Crystal  Space group  Theory  Remark  Energy relative to the P41212 structure [meV/atom]
α-quartz SiO2  P3121  PBE  -  -7.89
rutile germanium dioxide  P42/mnm  PBEsol  doubtful  -92.71
stannous fluoride  Fm-3m  PET-OMAD-S (machine-learned potential)  -  62.80